Computed values

We ran r2SCAN+rVV10 on the reaction O-H* + RuO4 → O-RuO3(OH)* at a full inhibitor layer of 1,2,4-triazole (bound by triazole + OH* → C2H2N3* + H2O; 3.4 per nm²), less one molecule per cell, on a-SiO$_{2}$ (4.1 OH/nm²) (1.45 nm² supercell) (remark: not checked against measurements; one patch of a glass that a learned potential made; the slab has a lower form) and found that its TS energy relative to separated reactants is 0.86 eV, its activation barrier from the adsorbed state is 1.41 eV, its shift of the transition-state energy by the inhibitor, inhibited less uninhibited surface, each at its best site is 0.23 eV and its energy change of reaction from isolated reactants to adsorbed products is 0.73 eV.